MACE-MPA-0 (machine-learned potential) predicts that AlGaTi6C2 (space group P4/mmm, #123) has a polycrystalline shear modulus in the Voigt-Reuss-Hill approximation of 88.64 GPa, a Hill Young's modulus EH of 224.3 GPa, an elastic stiffness c11 of 285.7 GPa, an elastic stiffness c12 of 96.25 GPa, an elastic stiffness c13 of 96.21 GPa and an elastic stiffness c33 of 283.6 GPa.
DFT-LDA gives InGaNAs (space group R3m) a near-Fermi-level density of states (DOS, window half-width ≈ 0.2 eV) of 0.295 states/eV per atom.
DFT (PBEsol) predicts that Zn3W (space group Pm-3m, #221) has a calculated band gap Eg of 0.00 eV.
DFT (PBEsol) predicts that GaScAu2Se4 (space group P-3m1, #164) (remark: doubtful: it includes the strain energy of another functional's geometry) has an E_f of -0.59 eV atom⁻¹.